First-principles data

DFT-PBEsol gives Pb3Sn3S4Se2 (space group P3m1) a formation energy from the elements of -0.51 eV per atom.
DFT (LDA) gives YFeB (space group P4/nmm) (remark: doubtful) an elastic constant C44 of 42.92 GPa, a polycrystalline Poisson's ratio ν (Hill average) of 0.218, a longitudinal sound speed in the polycrystalline material of 4.816 km/s, an isotropic aggregate VS of 2.891 km/s and a Debye temperature ΘD from the average sound velocity of 385.3 K.
PET-MAD-S 1.6 (machine-learned potential) predicts that TiPd (space group P4/nmm) has a Voigt–Reuss–Hill shear modulus of 50.19 GPa, an E_Hill of 133.6 GPa, an elastic constant C11 of 162.1 GPa, an elastic constant C12 of 113.8 GPa, an elastic constant C13 of 116.7 GPa and an elastic constant C33 of 169.1 GPa.
DFT-PBEsol gives Fe3Sn (space group Pm-3n) a formation energy from the elements of 0.07 eV per atom.
PBEsol+SOC predicts that UGa3 (space group P4/mmm) (remark: not the ground state) has a magnetization M of 0.00 μ_B/atom.
DFT-PBEsol predicts that Cs4PtO4 (space group C2/m) has a cell volume per atom of 23.5 Å3/atom.
DFT (r2SCAN) predicts that Ag12CuIn3 (space group P4/mmm) (ε_[110] = +1.2%, uniaxial) has a unit-cell parameter a of 4.176 Å, a cell length c of 16.35 Å, a density of 9.914 g/cc, an average distance from each atom to its closest neighbor of 2.885 Å, a d_min(Cu–first shell) of 2.799 Å and a first-shell Cu bond distance (max.) of 2.970 Å.
DFT (r2SCAN) predicts that ZrTiGeSi3 (space group C2) (ε_[001] = +1.2%, uniaxial) has a density of states within about 0.2 eV of the Fermi energy of 0.341 states/eV per atom, a total energy per atom referenced to zero strain of 1.946 meV/atom and an applied uniaxial stress (σ > 0 for tension) of 3.316 GPa.
SCAN+rVV10 gives NaLaRuH6 (space group F-43m) a cell volume per atom of 10.6 Å3/atom.
DFT-PBEsol gives AgCu2Al4 (space group R-3m) (in the unit cell of AgCu2Sn4) a density of states within about 0.2 eV of the Fermi energy of 0.400 states/eV per atom, an elastic constant C11 of 53.02 GPa, an elastic constant C12 of -3.46 GPa, an elastic constant C13 of -11.82 GPa, an elastic constant C33 of 60.57 GPa and an elastic constant C44 of -7.54 GPa.
PBEsol+U gives CmCl3 (space group P6_3/m) a cell volume per atom of 24.3 Å3/atom.
PET-OMat-S+D3(BJ) (machine-learned potential) gives SrCaZnP2 (space group Cmc2_1) (under biaxial strain of -3% in the (001) plane, other dimensions fixed) a total energy per atom referenced to zero strain of 21.45 meV/atom and a mean in-plane normal stress in the tension-positive convention of -5.450 GPa.